Calculated properties

Formula & System & Method & Remark & Decades of uptake selectivity, oxidised Mo over SiO$_{2}$, at 150 °C \\
\hline
native molybdenum oxide, modeled as amorphous MoO$_{3}$ with 4.1 OH groups per nm², compared with amorphous SiO$_{2}$ with 4.1 OH groups per nm² & initial uptake of tricarbonyl(trimethylenemethane)ruthenium after the inhibitor 3-hexyne (100 Pa; a full layer wherever it stays), at 10 Pa precursor & transition-state theory on optB88-vdW//r²SCAN+rVV10 (no better than guessing on published processes) & r2SCAN+rVV10 missed its lab check on sticking probabilities; first steps on ideal surfaces, not a film's selectivity; one patch of a glass that a learned potential made; the reference surface relaxed to a lower form; the slab has a lower form; this approach missed its lab check on selectivity; uptake on oxidised Mo is rough & -14.1 \\